Simulation summary

ScNb5C6 in C2/m by DFT-r2SCAN => B0 289 GPa
Lu2Hf3 in Cmme by DFT-r2SCAN => cell volume per atom 25 Å3/atom